tetragonal Cs4InSbBr12 in P4/mmm; r²SCAN+rVV10; effective mass of conduction electrons within the a–b plane 0.54 m_0; c-axis electron effective mass 0.60 m_0
PbICl in Pnma; r²SCAN+rVV10; me* along a 0.36 m_0; conduction-band effective mass along b 0.38 m_0; c-axis electron effective mass 0.65 m_0